Simulation summary

ZrMnSiH (space group P4/nmm)
functional: PBE
D_calc: 5.97 g/cm3
energy above the lowest-energy combination of other phases: -9 meV per atom
cohesive energy: 4.84 eV per atom
total density of states (TDOS) at EF: 0.34 per eV per atom

CNSeI (space group Pnma)
functional: r2SCAN
average volume per atom: 28 Å³ per atom

orthorhombic gold monochloride (AuCl) (space group Cmme)
functional: HSE06
calculated lowest direct bandgap: 3.14 eV

RbKLaSbO5 (space group P4/nmm)
functional: r2SCAN
D_calc: 4.86 g/cm3
cohesive energy: 4.79 eV per atom

triclinic YCa₂F₇ (space group P-1)
functional: r2SCAN
ΔHf: -4.3 eV per atom

GaHfTaO6 (space group P312)
functional: HSE06
calculated lowest direct bandgap: 5.02 eV

monoclinic CuLi₂N (space group C2/m)
functional: HSE06
average volume per atom: 11 Å³ per atom

CsBaCo4As4 (space group Cmmm)
functional: r2SCAN
calculated band gap: 0.0 eV

hexagonal Cu₃Mg₂Si (space group P6₃/mmc)
functional: r2SCAN
modulus of elasticity in shear: 73 GPa
modulus of elasticity in tension: 178 GPa

K2Ni4GeP3 (space group Pm)
functional: r2SCAN+rVV10
average volume per atom: 19 Å³ per atom

triclinic Nb₂RbCsO₆ (space group P-1)
functional: r2SCAN
incompressibility: 32 GPa

cubic HfNaCsF₆ (space group F-43m)
functional: HSE06
calculated band gap: 9.4 eV